{"compound": "(2×1)-reconstructed Si(100) surface with each dimer capped by one OH and one H and all OH on the same side of the row", "system": "gain peak (mostly the antisymmetric deformation of CH3 bonded to Si) in the infrared difference spectrum (after less before, reacting groups only, field normal to the surface, 20 cm-1 line width) of the step O-H* + SiMe3(NMe2) → O-SiMe3* + HNMe2, 1.2 nm² cell", "method": "r2SCAN+rVV10", "remark": "the product may have lower forms", "harmonic frequency ω [1/cm]": 1448}